Calculated properties

Task: estimate the HSE12 result for a neutral Hf-on-Fe antisite in Hf2Mn3Fe in R-3m (24-atom cell).
Answer: near-EF spin polarization -4.36 %, net spin magnetic moment per cell 34.32 μ_B and largest single-site spin moment (m_max) 3.476 μ_B